First-principles data

| Crystal | Symmetry | Functional | E_form [eV atom⁻¹] |
|---|---|---|---|
| PbAl2SiO6 | #15 | r²SCAN | -2.79 |
| Na6FeCl8 | Fm-3m | r²SCAN+U | -1.91 |
| Ti2MnFe3 | #166 | r²SCAN | -0.20 |
| Ba3Mg2In2 | Pbcm | r²SCAN | -0.37 |
| Sr3V5O12 | #142 | r²SCAN+U | -2.81 |
| K3Ge2Nb3O13 | #189 | r²SCAN | -2.48 |
| K2Ce2US6 | C2/m | r²SCAN+rVV10 | -2.02 |
| CuMg6MnO8 | #123 | r²SCAN+U | -2.61 |